1. InGaZnO<sub>4</sub> quenched into the amorphous state at 270 K ps⁻¹, 24 In atoms, pristine structure from quench run 1: DFT-r2SCAN (remark: such values missed their lab check, which had only other elements; a learned potential made the glass) avg. ¹¹⁵In QCC magnitude (C_Q, all sites) 197 MHz, mean absolute ¹¹⁵In quadrupolar coupling constant C_Q over the 11 sites coordinated by 5 O atoms 205 MHz, mean absolute ¹¹⁵In quadrupolar coupling constant C_Q over the 12 sites coordinated by 6 O atoms 190 MHz
2. HNMe2 adsorbed on bare α-quartz SiO2(0001), closed by siloxane bridges, associative (non-dissociative) adsorption at 0.70 nm⁻²: r²SCAN+rVV10 surface deformation energy 0.00 eV, adsorbate contribution to the deformation energy 0.00 eV, adsorbate-surface interaction energy relative to the deformed fragments -0.31 eV, E<sub>ads</sub>,nl (nonlocal dispersion part of the adsorption energy) -0.19 eV